PBEsol on HSE06 geometries predicts that a cobalt dopant on an aluminum site in 2H-aluminium nitride (charge 0, spin 2, about Cs symmetry, nucleus: Al with 4 N at 1.88 to 1.90 Å, 3.09 Å from the atom with the most spin) (remark: not a gapped ground state in this method) has a ²⁷Al nuclear quadrupole coupling constant (NQCC) of 1.88 MHz and a site spin magnetisation (Voronoi-cell integration) of 0.011 electrons.

DD-PBE0 on HSE06 geometries gives a vacant aluminum site paired with a calcium dopant on an aluminum site in sapphire (aluminium oxide) (charge -3, spin 1/2, about C1 symmetry, nucleus: Al with 6 O at 1.83 to 1.97 Å, part of the defect, 3.7 Å from the atom with the most spin) a ²⁷Al nuclear quadrupole coupling constant (NQCC) of -6.91 MHz and a site spin magnetisation (Voronoi-cell integration) of 0.000 electrons.